Computed values

The etch step (*O)2SnF2 + HF(g) + H2O(g) → (*O)SnF3···*OH + H2O(g) (HF adding across the Sn-O back bond, with H2O as the proton's relay; once the site has reacted with 1 HF; Sn in place of the reacting Si atom; the site also has a dative bond to *OH) on α-cristobalite SiO2(101) with 4.9 single silanols per nm² (1.63 nm² cell) was studied in r2SCAN+rVV10 (remark: this method missed its lab check on barriers; a barrierless path may exist; a higher saddle may lie on the way; the saddle covers only a later part of the step), where its energy barrier measured from the path's initial state equals 0.38 eV, its saddle-point energy relative to the separated-reactant asymptote equals -1.50 eV and its overall activation barrier including desorption (largest uphill energy difference from any state to a later one) equals 0.99 eV.